Simulation summary

r²SCAN+rVV10 gives YXeBr₃ (I4₁32, cubic) a cell volume per atom of 38.5 Å³/atom.
r²SCAN+U gives Ruddlesden-Popper Sr₃Cr₂O₇ a computed smallest direct gap of 0.22 eV.
r2SCAN gives Sm₂(CN₂)₃ (C2/m, monoclinic) a formation energy per atom of -0.91 eV per atom.
r2SCAN gives intermetallic LiZr₅Sn₃ (P6₃/mcm, hexagonal) a cell volume per atom of 21.5 Å³/atom.